{"formula": "tetragonal ordered SnS₀.₅Se₀.₅", "sg": "P4/mmm", "xc": "GGA-PBEsol", "lowest optical phonon frequency at Γ (imaginary shown as negative) [1/cm]": -45.61}
{"formula": "monoclinic ordered Hf₀.₅Ti₀.₅B", "sg": "P2₁/m", "xc": "LDA", "lowest optical phonon frequency at Γ (imaginary shown as negative) [1/cm]": 159.5}
{"formula": "L12 Ni3Mn", "sg": "Pm-3m", "xc": "LDA", "lowest optical phonon frequency at Γ (imaginary shown as negative) [1/cm]": 224.1}
{"formula": "tetragonal YSc₂N₃", "sg": "P4/mmm", "xc": "PET-MAD-S 1.6 (machine-learned potential)", "lowest optical phonon frequency at Γ (imaginary shown as negative) [1/cm]": 111.5}
{"formula": "monoclinic Al₇P₆As", "sg": "Cm", "xc": "GGA-PBEsol", "lowest optical phonon frequency at Γ (imaginary shown as negative) [1/cm]": 84.79}
{"formula": "WSTe", "sg": "P-6m2", "xc": "PET-MAD-S 1.6+D3(BJ) (machine-learned potential)", "lowest optical phonon frequency at Γ (imaginary shown as negative) [1/cm]": 20.07}
{"formula": "rhombohedral BiIn₃O₆", "sg": "R3", "xc": "MACE-MPA-0 (machine-learned potential)", "lowest optical phonon frequency at Γ (imaginary shown as negative) [1/cm]": 99.07}
{"formula": "trigonal ordered Ga₀.₅Al₀.₅As", "sg": "P3m1", "xc": "GGA-PBEsol", "lowest optical phonon frequency at Γ (imaginary shown as negative) [1/cm]": 61.41}
{"formula": "rhombohedral ScGa₂AlSe₆", "sg": "R3", "xc": "MACE-MPA-0 (machine-learned potential)", "lowest optical phonon frequency at Γ (imaginary shown as negative) [1/cm]": 24.12}
{"formula": "orthorhombic Tl₂PbSnICl₅", "sg": "Pmmm", "xc": "PET-MAD-S 1.6+D3(BJ) (machine-learned potential)", "lowest optical phonon frequency at Γ (imaginary shown as negative) [1/cm]": -97.79}
{"formula": "cubic ordered Ga₀.₂₅Al₀.₇₅N", "sg": "P4̄3m", "case": "+5.4% shear strain between [001] and [110]", "xc": "GGA-PBEsol", "lowest optical phonon frequency at Γ (imaginary shown as negative) [1/cm]": 240.1}
{"formula": "CdCr₂S₄ thiospinel", "case": "-1% biaxial strain in the (001) plane", "xc": "r²SCAN", "lowest optical phonon frequency at Γ (imaginary shown as negative) [1/cm]": 95.69}
{"formula": "MoSTe", "sg": "R3m", "case": "-3% biaxial strain in the (0001) plane", "xc": "PET-OMAD-S+D3(BJ) (machine-learned potential)", "lowest optical phonon frequency at Γ (imaginary shown as negative) [1/cm]": 154.6}
{"formula": "NiAs2", "sg": "Fm-3m", "case": "+1.5% uniaxial strain along [110]", "xc": "MACE-MPA-0 (machine-learned potential)", "lowest optical phonon frequency at Γ (imaginary shown as negative) [1/cm]": 127.3}
{"formula": "fluorite-type CoSi₂", "case": "+4.5% shear strain between [001] and [110]", "xc": "GGA-PBE", "lowest optical phonon frequency at Γ (imaginary shown as negative) [1/cm]": 312.4}
{"formula": "MgZnO2", "sg": "R-3m", "case": "+1% uniaxial strain along [0001]", "xc": "r²SCAN", "lowest optical phonon frequency at Γ (imaginary shown as negative) [1/cm]": 108.4, "orientationally averaged electronic relative permittivity εr,∞": 3.769, "static refractive index n(0) averaged over directions": 1.942, "optical anisotropy Δn (ne − no)": -0.023}